Computed values

- α-cristobalite SiO2(101) with 4.9 single silanols per nm², ordered monolayer of the silanetriol C6H7F9O3Si (O-H* + R-Si(OH)3 → O-Si(OH)2R* + H2O, R = 1H,1H,2H,2H-perfluorohexyl), 2.45 molecules per nm², 1 per cell: rev-vdW-DF2 (remark: this kind of calculation missed its lab check; the silanes aren't cross-linked) monolayer height, measured from the uncoated surface's highest atom to the molecules' highest atom with H omitted 7.3 angstrom
- pristine (0001) facet of Co, ordered monolayer of the amine C12H27N (R-NH2 → RNH2*, R = dodecyl), molecules packed at 4.76 per nm², 1 to a cell: rev-vdW-DF2 (remark: this kind of calculation missed its lab check) monolayer height, measured from the uncoated surface's highest atom to the molecules' highest atom with H omitted 15.1 angstrom
- pristine (0001) facet of Ru, ordered monolayer of the sulfonic acid C12H26O3S (R-SO3H → RSO3* + ½ H2, R = dodecyl), molecules packed at 3.97 per nm², 1 to a cell: rev-vdW-DF2 (remark: this kind of calculation missed its lab check) monolayer height, measured from the uncoated surface's highest atom to the molecules' highest atom with H omitted 13.8 angstrom
- pristine (111) facet of Rh, ordered monolayer of the thiol C8H18S (R-SH → RS* + ½ H2, R = octyl), molecules packed at 4.6 per nm², 2 to a cell: rev-vdW-DF2 (remark: this kind of calculation missed its lab check) monolayer height, measured from the uncoated surface's highest atom to the molecules' highest atom with H omitted 10.1 angstrom